Calculated properties

Calculations on an O atom (bonded to 1 In and 2 Ga; 2.83 Å from the defect) at an O vacancy (charge 0; the missing O was bonded to 1 In and 2 Ga; nearest metals Ga at 1.5 Å, Ga at 1.5 Å, In at 2.3 Å, Ga at 2.7 Å and Ga at 3.5 Å) in amorphous In-Ga-Zn-O (In:Ga:Zn = 2:3:1) with r²SCAN (remark: not checked against measurements; a learned potential made the glass; with the core hole its sign may differ) yield an initial-state O 1s binding-energy shift (relative to its element's mean in the defect-free film) of -0.14 eV and an initial-state O 1s binding-energy shift (relative to the same atom without the defect) of -0.20 eV. With r2SCAN on HSE06 geometries, we obtain for a vacancy on the oxygen sublattice complexed with silicon-site zirconium in low quartz (silica) (charge -1, spin 1/2, about C1 symmetry, nucleus: Si with 3 O at 1.68 Å, 2.66 Å from the atom with the most spin) a net spin on the atom (in its Voronoi cell) of 0.128 electrons. With PBE0-D3(BJ)/SMD//B3LYP-D4, we obtain for Si–O bond cleavage in Si(OSiH₃)₂(OH)-OSiH₃ (a cluster model of SiO₂) by aqueous NH₂OH attacking through its O atom (3 extra explicit H2O, [etchant] = 1 M, associative pathway) (remark: this method missed its lab check) a Gibbs energy barrier at 25 °C (largest rise from the reactants or any minimum reached first) of 90.4 kJ/mol and a log10 of the Eyring rate per bond in s⁻¹ (25 °C, 1 mol/L of etchant) of -3.0. With rev-vdW-DF2, we obtain for the hydrogen atom adsorbed on the (100) surface of rhodium (hydrogen coverage of 1.7 nm⁻², most stable position) a vibrational frequency of H in the fixed host (lowest of three modes) of 289 cm⁻¹, a vibrational frequency of H in the fixed host (middle of three modes) of 980 cm⁻¹ and a vibrational frequency of H in the fixed host (highest of three modes) of 1291 cm⁻¹. With r²SCAN, we obtain for Ta migration by the interstitial mechanism in TiN (Fm-3m) a Bader charge of Ta (in the lowest state) of 2.06 e, a magnetic moment of Ta (in the lowest state) of 0.0 μB, a relaxation volume (in the lowest state) of 23.5 Å³ and a shortest Ta-N distance (in the lowest state) of 2.15 Å. With harmonic transition-state theory on rev-vdW-DF2, we obtain for the reaction Ru(acac)3* + H* → Ru(acac)2* + Hacac* on Ru/Si-terminated CsCl-type RuSi(110) (Hacac: acetylacetone (enol), acac: acetylacetonate) (remark: this method missed its lab check on barriers; the path may rise further; only an estimate, as no saddle converged) a log10 of the forward rate constant in s⁻¹ (200 °C, per site at unit coverages) of -1.5, a log10 of the forward rate constant in s⁻¹ (300 °C, per site at unit coverages) of 1.1, a log10 of the forward rate constant in s⁻¹ (400 °C, per site at unit coverages) of 3.0 and a log10 of the backward rate constant in s⁻¹ (300 °C, per site at unit coverages) of -10.2. Calculations on P_Al in Al₃Ti(110) (Al termination, depth 4.0 Å) with r2SCAN+rVV10 on rescaled rev-vdW-DF2 geometries (remark: the same calculation in rev-vdW-DF2 missed its lab check on pure metals) yield a substitution energy (P taken from gaseous PH3 minus 3/2 H2, Al returned to solid Al) of -0.84 eV. With CCSD(T)//ωB97X-D3(BJ), we obtain for gaseous GaMe(OH2) (name: aqua(methyl)gallium) (remark: not checked against measurements) a vertical ionization energy of 7.38 eV and an adiabatic ionization energy of 7.04 eV. With r2SCAN+rVV10 on r2SCAN geometries, we obtain for (110) cleavage through a layer of interstitial H in molybdenum (Mo) (Im3̄m, no. 229) (3.56 H atoms/nm² (1 per 4 primitive surface cells), charge-neutral supercell, cleaved between atomic layers 2.23 Å apart) (remark: not checked against measurements) a relaxed work of separation (both faces together) of 5.91 J/m². Calculations on a Zn atom (bonded to 4 O; 2.92 Å from the defect) at an O vacancy (charge +2; the missing O was bonded to 1 In, 1 Ga and 2 Zn; nearest metals Ga at 1.9 Å, In at 2.4 Å, Zn at 2.4 Å, Zn at 2.9 Å and Zn at 3.0 Å) in amorphous In-Ga-Zn oxide (In:Ga:Zn = 3:1:2) with r²SCAN (remark: not checked against measurements; a learned potential made the glass; includes a lasting rearrangement of the glass; without the cell's charged background, about 0.2 eV higher per unit of positive charge; with the core hole its sign may differ) yield an initial-state Zn 1s binding-energy shift (relative to its element's mean in the defect-free film) of 0.14 eV and an initial-state Zn 1s binding-energy shift (relative to the same atom without the defect) of 0.21 eV. Calculations on the etch step (*Si)2(*SiH)SiH + NH3(g) → (*Si)2SiH(NH2) + *SiH2 (NH3 breaking the Si-Si dimer bond) on Si(100)-(2×1), with one H on each dimer atom (1.18 nm² cell) with RPBE//r2SCAN+rVV10 (remark: not checked against measurements) yield an adsorption energy before reaction (negative if bound) of 0.10 eV and a reaction energy (from the separated reactants to the product) of 0.23 eV. Calculations on the nitrogen–manganese neutral-atom pair in isolation (lowest-energy state found, separate α and β spatial orbitals) with scalar-relativistic ωB97M-V (remark: unlike r2SCAN's) yield a net number of unpaired spins (0.125 Å apart) of 0.00, a net number of unpaired spins (0.15 Å apart) of 0.00, a net number of unpaired spins (0.5 Å apart) of 0.00 and a net number of unpaired spins (0.6 Å apart) of 0.00.